First-principles data

HSE06 run on GaSi3C3N (space group Pm) finished: calculated minimum vertical gap between the valence and conduction bands = 4.22 eV, calculated band gap with SOC = 3.60 eV